{"compound": "PtIn3(031) surface", "space_group": "Immm", "method": "r2SCAN", "surface energy σ [J m⁻²]": 0.79}
{"compound": "GdNiO2", "space_group": "C2/m", "method": "a test of r2SCAN+U's magnetic order (no splitting calculated)", "remark": "not an altermagnet", "average altermagnetic splitting ⟨ΔE⟩ from HSE06 [eV]": 0.000}
{"compound": "Sr2ZrSe4", "space_group": "P21/c", "method": "r2SCAN", "calculated minimum direct band gap [eV]": 1.49}
{"compound": "BiGaO3", "space_group": "Pmc21", "system": "(120) surface", "method": "r2SCAN", "surface energy σ [J m⁻²]": 0.88}
{"compound": "CuCoB2O5", "space_group": "P-1", "method": "r2SCAN+U", "ΔHf [eV atom⁻¹]": -1.91}
{"compound": "CoMn2O5", "space_group": "Imma", "method": "r2SCAN+U", "ΔHf [eV atom⁻¹]": -1.69}
{"compound": "MgRu", "space_group": "P1", "method": "r2SCAN", "volume [A^3/atom]": 15.9}
{"compound": "Mg2CrAu", "space_group": "P21/m", "method": "r2SCAN", "volumetric mass density [g/cm³]": 7.00, "energy above the convex hull of competing phases [meV per atom]": 57, "E_coh [eV atom⁻¹]": 2.91, "density of states at the Fermi level [per eV per atom]": 0.34}
{"compound": "Sr4ScV3O12", "space_group": "Im-3m", "method": "r2SCAN", "volume [A^3/atom]": 11.8}
{"compound": "Rb2ZnSb2Te5", "space_group": "Pnnm", "method": "HSEsol", "calculated minimum direct band gap [eV]": 1.14, "volumetric mass density [g/cm³]": 5.17, "energy above the convex hull of competing phases [meV per atom]": 13}
{"compound": "FeSc2GaO6", "space_group": "Pna21", "method": "r2SCAN+U", "volumetric mass density [g/cm³]": 4.52}
{"compound": "SrFe2Si2", "space_group": "I4/mmm", "method": "PBEsol", "bulk modulus B [GPa]": 80}
{"compound": "LaRh", "space_group": "P63/mmc", "method": "the learned potential PET-MAD, at its own relaxed structure and not DFT's", "volume V after geometry optimisation with a machine-learned force field [A^3/atom]": 24.21, "MLIP formation energy (MLIP-relaxed structures) [eV atom⁻¹]": -0.793, "energy relative to competing phases from a machine-learning potential at its own optimized geometries [meV per atom]": -63, "observed": "LaRh (Cmcm): formation enthalpy -113 kJ/mol (298 K, high temperature calorimetry)"}
{"compound": "dicesium disulfide (Cs2S2)", "space_group": "Immm", "method": "r2SCAN+rVV10", "calculated band gap Eg [eV]": 1.91}
{"compound": "Mg2CoPd", "space_group": "Fm-3m", "method": "r2SCAN", "bulk modulus B [GPa]": 84}
{"compound": "Sr3YScAs4", "space_group": "Pnma", "method": "r2SCAN", "volume [A^3/atom]": 28.9}
{"compound": "Ti3PtP2", "space_group": "Pmc21", "method": "r2SCAN+rVV10", "volume [A^3/atom]": 14.5}
{"compound": "Nb2AsP", "space_group": "Pmn21", "method": "PBEsol", "net magnetization [μB per atom]": 0.00}
{"compound": "MnCu7Al2Si2", "space_group": "P2/c", "method": "r2SCAN", "net magnetization [μB per atom]": 0.00}
{"compound": "Cu3AlO6", "space_group": "C2/m", "method": "r2SCAN+U", "volumetric mass density [g/cm³]": 5.35, "energy above the convex hull of competing phases [meV per atom]": 124, "density of states at the Fermi level [per eV per atom]": 0.07}
{"compound": "Ge2MoN4", "space_group": "Imma", "method": "r2SCAN", "volume [A^3/atom]": 10.5}
{"compound": "Zr2CuSi", "space_group": "Pmmn", "method": "r2SCAN", "ΔHf [eV atom⁻¹]": -0.61}
{"compound": "MnTiIrO6", "space_group": "P42nm", "method": "r2SCAN+U", "largest site-resolved magnetic moment [Bohr magnetons]": 2.71, "saturation magnetization [T]": 0.25, "ferromagnetic stabilization energy relative to the lowest competing magnetic order [meV per magnetic atom]": 37}
{"compound": "Ba2La2MgIr2O12(0001) surface", "space_group": "R-3", "method": "r2SCAN", "surface energy σ [J m⁻²]": 0.48}